crystal	symmetry	functional	cell volume per atom [Å^3/atom]
Zr2NbB6	#191	DFT (r2SCAN)	9.9